Calculated properties

Compound; Space group; System; experiment; Functional; Remark; Result
SrO₂; #63; -1% biaxial strain parallel to (001); -; HSE06+BSE; -; binding energy of the lowest direct exciton 2.685 eV
AuNaF₆; #166; P = 1.5 GPa; -; HSE06+BSE; -; "binding energy of the lowest direct exciton 4.002 eV; energy of the lowest bright exciton 3.570 eV"
Zr₃GeO₈; #121; -1% biaxial strain parallel to (110); -; HSE06+BSE; -; "binding energy of the lowest direct exciton 0.553 eV; energy of the lowest bright exciton 5.447 eV; refractive index at 589 nm with excitons 2.236"
M'-type TaLuO₄; -; +1.2% biaxial strain parallel to (100); -; HSE06+BSE; doubtful; "binding energy of the lowest direct exciton 1.065 eV; energy of the lowest bright exciton 5.300 eV; refractive index at 589 nm with excitons 2.187"
Zr3TiO8; P-43m; -1.6% biaxial strain in the (001) plane; -; HSE06+BSE; -; "binding energy of the lowest direct exciton 0.605 eV; energy of the lowest bright exciton 4.661 eV; refractive index at 589 nm with excitons 2.358"
ScCsGeBr₆; #149; P = 1 GPa; -; HSE06+BSE; -; "binding energy of the lowest direct exciton 1.129 eV; energy of the lowest bright exciton 2.664 eV; refractive index at 589 nm with excitons 2.277"
V₂Ca₂O₇; #12; -; -; HSE06+BSE; -; "binding energy of the lowest direct exciton 2.260 eV; energy of the lowest bright exciton 3.116 eV; refractive index at 589 nm with excitons 1.985"
LaYO3; P3m1; -2.25% biaxial strain in the (0001) plane; -; HSE06+BSE; doubtful; "binding energy of the lowest direct exciton 0.682 eV; energy of the lowest bright exciton 5.336 eV; refractive index at 589 nm with excitons 2.192"
PbRa₂BaF₈; #123; -; -; HSE06+BSE; -; "binding energy of the lowest direct exciton 1.474 eV; energy of the lowest bright exciton 5.493 eV; refractive index at 589 nm with excitons 1.731"
RbCsTeF₆; #143; -1% biaxial strain parallel to (0001); -; HSE06+BSE; -; "binding energy of the lowest direct exciton 2.127 eV; energy of the lowest bright exciton 4.044 eV; refractive index at 589 nm with excitons 1.693"
carobbiite (KF); -; -; exciton binding energy = 0.9 eV (tightly bound (Frenkel) exciton), refractive index = 1.362 (carobbiite, at 589 nm); HSE06+BSE; -; "binding energy of the lowest direct exciton 1.732 eV; energy of the lowest bright exciton 6.366 eV; refractive index at 589 nm with excitons 1.468"
TiNaKF₆; #149; -; -; G0W0+BSE; -; "binding energy of the lowest direct exciton 4.255 eV; energy of the lowest bright exciton 6.283 eV; refractive index at 589 nm with excitons 1.429"